DFT results

We ran vdW-DF-cx on the (100) surface plane of orthorhombic C3NbSi2 [Imm2, #44] (9.4 Å slab) (remark: doubtful: it includes the strain energy of another functional's geometry) and found that its γ_surf is 2.2 J/m².